{"formula": "CdZnTe2", "sg": "P3m1", "xc": "DFT-LDA", "mean atomic volume [Å³ per atom]": 30.4}